First-principles data

Task: estimate the r2SCAN with HSE06 band edges result for substitutional As on the O site in rhombohedral O6Pb2TiZr (R3m) (9b site bonded to 1 Zr, 1 Ti and 1 Pb, average bond length 2.19 Å) (remark: such peaks were too low in GaN; this method missed its lab check on levels).
Answer: emission peak if radiative (electron capture at charge 0) 1.47 eV